[AuBr<sub>2</sub>(H<sub>2</sub>O)<sub>2</sub>]⁺ + Br⁻ ⇌ [AuBr<sub>3</sub>(H<sub>2</sub>O)] + H<sub>2</sub>O in water | r2SCAN-D4/SMD//B3LYP-D4 with no outer waters (remark: the same calculation in ωB97M-V/SMD missed its lab check; the method's mean absolute error on like measurements is 8.8 log units) | log10 of the complex formation constant at 25 °C: 20.3
the reaction CH3NHC* → CH3NC* + H* on Ni(111) | r2SCAN+rVV10//rev-vdW-DF2 (remark: the same calculation in rev-vdW-DF2 missed its lab check) | activation energy (E<sub>a</sub>) relative to the adsorbed reactant state: 1.26 eV
Si(111), with one H on each top Si atom, etch step (*Si)Ge(OH)3 + HF(g) → *SiH + GeF(OH)3(g) (HF breaking the last Ge-Si back bond), 1.15 nm² cell | HSE06-D3(BJ)//r2SCAN+rVV10 (remark: its k-points omit Γ, so the gap may be too wide) | calculated E<sub>g</sub> of the thin slab before reaction, surface states included: 1.85 eV | E<sub>HOMO</sub> (slab, before reaction, vs. vacuum): -5.44 eV | pre-reaction lowest unoccupied energy level of the slab with respect to vacuum: -3.59 eV | calculated E<sub>g</sub> of the thin slab at the TS, surface states included: 1.86 eV | calculated E<sub>g</sub> (thin slab with surface states, after the step, any gaseous product desorbed): 1.85 eV | slab HOMO energy vs. vacuum after reaction, with any gas-phase product removed: -5.27 eV
H<sub>2</sub>_ads → 2 H_ads on Mo(110) ((CH<sub>3</sub>)<sub>3</sub>CN precoverage = 2.9 nm⁻²), 1.75 nm² surface supercell | harmonic transition-state theory on rev-vdW-DF2 (remark: this method missed its lab check on clean surfaces' barriers) | log10 of the site-normalized backward rate constant in s⁻¹ at unit coverages, 300 °C: 3.4 | log10 of the reactive sticking coefficient at 300 °C, neglecting site blocking by the layer: 0.0
gaseous SnCl2, name: tin dichloride | B2GP-PLYP-D3(BJ)//ωB97X-D3(BJ) (remark: not checked against measurements) | VIE: 10.20 eV | ionization energy (adiabatic): 9.97 eV | vertical EA: 1.32 eV | AEA: 1.56 eV | anion VDE: 1.69 eV
wurtzite aluminum nitride (space group P6<sub>3</sub>mc, hexagonal), oxygen–hydrogen defect pair (O<sub>N</sub>–H<sub>i</sub>), energetically preferred configuration in each charge state | DFT-r2SCAN (remark: not checked against measurements) | relaxation volume of the defect with charge 0: 2.4 Å³ | slope of the defect formation energy versus biaxial strain in the (001) plane (tensile positive) for charge state 0: -2 meV/% | strain coefficient of the formation energy for uniaxial stress along [100], tension positive, charge state q = 0: -1 meV/%
the gas-phase reaction SiF3(OEt) → SiHF3 + MeCHO | ωB97M(2)//PBE0-D3(BJ) (remark: not checked against measurements) | reaction enthalpy at 298 K: 174.0 kJ mol⁻¹
HfF<sub>4</sub>(100) with a single HfF<sub>4</sub> unit added, reaction HfI* + 3 F* → HfF3I(g) at the added Hf atom (originally bonded to 6 F), surface unit cell of 1.52 nm² | rev-vdW-DF2//r2SCAN+rVV10 (remark: not checked against measurements) | desorption energy of the etching product: 1.38 eV
pristine ruthenium (0001) surface, one impact of a neutral 25 eV Cl atom, normal incidence, aimed 0.1 Å from the topmost Ru atom, impact parameters 0.10 Å to top-layer Ru and 1.48 Å to Ru lying 2.0 Å below the top, slab temperature 0 K, at maximum force on the projectile | r2SCAN molecular dynamics (remark: one trajectory, not a mean) | force experienced by the projectile: 90.6 eV/Å | projectile–nearest Ru distance: 1.39 Å | depth of the projectile relative to the highest host atom (positive below, negative above): -1.32 Å | E<sub>k</sub>(projectile): 1.57 eV
amorphous In-Ga-Zn oxide (In:Ga:Zn = 2:1:2), Zn atom (neighbours O at 1.92, 1.92, 2.02 and 2.09 Å; nearest metal Zn at 2.98 Å; 2.65 Å from the defect) at interstitial H (charge +1; as a hydroxyl; nearest metals In at 2.6 Å, Zn at 2.7 Å, In at 2.7 Å, In at 2.7 Å and In at 2.8 Å) | r2SCAN ΔSCF (remark: not checked against measurements; a learned potential made the glass; without the cell's charged background, about 0.2 eV higher per unit of positive charge) | XPS chemical shift ΔE<sub>b</sub> of the Zn 2p level relative to its mean in the defect-free film: 0.16 eV
fluorine-terminated wurtzite ZnO(0001) with 5.6 F/nm² in bridging sites, after HF adsorption at 0.9 molecules/nm², reaction HF(g) → HF(surface, split or whole), surface unit cell of 1.08 nm² | r2SCAN+rVV10 (remark: not checked against measurements; a rebuilt layer, which a real surface needn't reach; the polar slab has an unscreened field) | average reaction energy from zero to this coverage: -1.82 eV
an isolated pair of neutral Co and Os atoms, lowest electronic state found, head-on collision, by centre-of-mass energy | scalar-relativistic MP2 (remark: not checked against measurements; lacks spin-orbit coupling, which matters here; less sure, as one determinant describes the pair poorly; far from CCSD(T), as second order isn't enough) | distance of closest approach r<sub>0</sub> at E = 1 eV: 1.586 Å | distance of closest approach r<sub>0</sub> at E = 3 eV: 1.526 Å